Simulation summary

[SevenNet-0 (machine-learned potential)] TiAlIr2Co8 (space group P-4m2): volume = 12.1 Å3/atom
[BLYP] NbRhAl2, (110)-cut slab, with a thickness of about 8 Å, orientation given in the ordered crystal's own axes: density of states within about 0.2 eV of the Fermi energy = 0.629 states/eV per atom
[LDA] GaAlPSb (space group Pm): theoretical largest Eg near the Fermi energy = 0.320 eV, theoretical gap between the highest occupied and lowest unoccupied levels = 0.320 eV
[PBEsol] CaPtAuAl2 (space group Fmm2): elastic-constant Debye temperature TD = 221.1 K
[HSE06] Fe3Pt2Ni (space group C2/m), (100) surface, 12.8 Å film: work function φ = 4.86 eV
[HSE06+D3(BJ)] Bi2Sb4Se4Te5 (space group Cm): theoretical electronic band gap = 0.35 eV
[PBEsol] ScRu6P4 (space group P-6m2), neutral P vacancy (6-fold site), 33-atom cell, from the pure elements: formation energy = 4.70 eV
[LDA] LaNiO3 (space group R-3c): density of states within about 0.4 eV of the Fermi energy = 0.485 states/eV per atom
[PBEsol] MgZr2N (space group R3m): density of states within about 0.4 eV of the Fermi energy = 0.651 states/eV per atom
[rev-vdW-DF2] Y3PSe2 (space group P-3m1), (10-10) surface, 13.8 Å film (remark: doubtful: it includes the strain energy of another functional's geometry): γ_surf = 1.33 J/m²
[HSEsol] SrPO3F (space group P2_1/c), (001) facet, 10.3 Å thick film: ionization energy = 7.99 eV
[r2SCAN] Zr4AlAs (space group P4/mcc): unit-cell parameter a = 6.659 Å, c-axis lattice parameter = 5.499 Å